{"compound": "Mg3BeTe4", "space_group": "P-43m, no. 215", "method": "r2SCAN+D3(BJ)-ATM", "enthalpy of formation [eV/atom]": -0.85}